[SCAN+rVV10] Hf9S16Se2 in C2/m, intermediate pair configuration (remark: doubtful: it includes the strain energy of another functional's geometry): pair binding energy (negative = bound) = -0.012 eV
[LDA] As3Bi2Ga12In6Sb13 in P31m, intermediate pair configuration (remark: doubtful: it includes the strain energy of another functional's geometry): pair binding energy (negative = bound) = -0.043 eV
[r2SCAN] Sr6Y3CdAg5 in Cmmm, close pair (remark: doubtful): pair binding energy (negative = bound) = -0.024 eV
[HSE06] Zn4Ge4SiAs7 in C2, far pair (remark: doubtful: it includes the strain energy of another functional's geometry): pair binding energy (negative = bound) = -0.058 eV
[HSE06] Cd4AlZn7S12 in P3m1, middle pair (remark: doubtful: it includes the strain energy of another functional's geometry): pair binding energy (negative = bound) = 0.256 eV
[r2SCAN] O16PdSi7 in P1, far configuration (remark: doubtful: the cells may differ in a second way, such as a distortion that only some of them made, so their differences needn't come from the stated change): pair binding energy (negative = bound) = -0.301 eV
[TPSS] Mg7PTe8 in P1, intermediate pair configuration (remark: doubtful: it includes the strain energy of another functional's geometry): pair binding energy (negative = bound) = -0.810 eV
[HSE06] Cd7MgSe4Te4 in Cm, small pair separation (remark: doubtful: the cells may differ in a second way, such as a distortion that only some of them made, so their differences needn't come from the stated change): pair binding energy (negative = bound) = -0.207 eV
[PBEsol] Mo6PS7Sr in R-3, far configuration (remark: doubtful: the cell, or its vacuum, may be too small for this result): pair binding energy (negative = bound) = -0.127 eV
[r2SCAN] AlN5PSc2Y3 in P1, small pair separation (remark: doubtful): pair binding energy (negative = bound) = -0.689 eV
[PBEsol] VIn15 in C2, far pair (remark: doubtful: the cell, or its vacuum, may be too small for this result): pair binding energy (negative = bound) = -0.162 eV
[HSE06] Al4O2PbTi11 in P4mm, intermediate pair configuration (remark: doubtful: it includes the strain energy of another functional's geometry): pair binding energy (negative = bound) = 0.070 eV
[r2SCAN+rVV10] In7PdSb8 in P-4m2, far configuration (remark: doubtful): pair binding energy (negative = bound) = 0.033 eV
[SevenNet-0 (machine-learned potential)] Hf3S5Se6TeTi3 in P31m, small pair separation (remark: doubtful: it includes the strain energy of another functional's geometry): pair binding energy (negative = bound) = 0.124 eV
[MS-B86bl] In2K4O7PSc2 in Cm, small pair separation (remark: doubtful: it includes the strain energy of another functional's geometry): pair binding energy (negative = bound) = -2.179 eV
[MACE-MPA-0 (machine-learned potential)] Mn21Au2C6 in R3m, close pair: pair binding energy (negative = bound) = -1.834 eV
[HSE06+D3(BJ)] In6Se7S in C2/m, close pair (remark: doubtful: it includes the strain energy of another functional's geometry): pair binding energy (negative = bound) = 0.001 eV
[PET-OMAD-S (machine-learned potential)] Ca4LaSTe7Y3 in Cm, far configuration: pair binding energy (negative = bound) = 0.155 eV
[HSE06] FHf9N5Zr3 in P-1, small pair separation (remark: doubtful: it includes the strain energy of another functional's geometry): pair binding energy (negative = bound) = -0.057 eV
[HSE12s] BC5Mo2Si2Ta2 in P3m1, far configuration (remark: doubtful: it includes the strain energy of another functional's geometry): pair binding energy (negative = bound) = 0.504 eV
[r2SCAN] CuMg7Si4 in Cm, intermediate pair configuration (remark: doubtful: the reference from which the result counts may be unsound): pair binding energy (negative = bound) = 0.567 eV
[optB88-vdW] PdPt11Te6 in P1, close pair (remark: doubtful: it includes the strain energy of another functional's geometry): pair binding energy (negative = bound) = 0.183 eV
[HSE06] Ca3ClN7Ta3W in Cm, small pair separation (remark: doubtful: it includes the strain energy of another functional's geometry): pair binding energy (negative = bound) = -3.828 eV
[HSE06] Hf6NiPd5Ga6 in P3, far pair (remark: doubtful: it includes the strain energy of another functional's geometry): pair binding energy (negative = bound) = -0.015 eV